Computed values

crystal; symmetry; theory; remark; density of states within about 0.2 eV of the Fermi level [states/eV per atom]; mean Fermi velocity [10⁵ m/s]
TaCoNiCu; Pmmm, orthorhombic; HSE; doubtful: a missing or small moment may come from starting with too little spin, or none; 0.740; 2.975